First-principles data

CuCrO2 (R-3m), start: r²SCAN | spin-polarised G0W0@r2SCAN | r²SCAN-based G₀W₀ offset of the lowest unoccupied d level above the conduction band edge 0.00 eV
MgFeCrO4 (Imma), start: r²SCAN | spin-polarised G0W0@r2SCAN | r²SCAN-based G₀W₀ offset of the lowest unoccupied d level above the conduction band edge 0.00 eV
pseudobrookite ferric titanate, start: r²SCAN | spin-polarised G0W0@r2SCAN | r²SCAN-based G₀W₀ offset of the lowest unoccupied d level above the conduction band edge 0.00 eV
Mn3Nb6O11 (P-3m1), start: r²SCAN | spin-polarised G0W0@r2SCAN | r²SCAN-based G₀W₀ offset of the lowest unoccupied d level above the conduction band edge 0.00 eV
rock-salt nickel(II) oxide, start: r²SCAN | spin-polarised G0W0@r2SCAN | r²SCAN-based G₀W₀ offset of the lowest unoccupied d level above the conduction band edge 0.23 eV